Calculated properties

Compound	Space group	Case	Method	Remark	Result
aluminum oxide Al6O	R-3m	-	MACE-MPA-0 (machine-learned potential)	-	formation energy from the elements -0.5 eV/atom
Fe4Sb4Se3S	P1	at p = 5 GPa	PBEsol	-	theoretical minimum direct energy gap 0.680 eV
isoferroplatinum (FePt3)	-	-	mBEEF	not the ground state	theoretical band gap Eg 0.0 eV
Hf2N2Se	P63/mmc	-1.6% biaxial strain in the (0001) plane	HSE06	-	theoretical band gap Eg 1.4 eV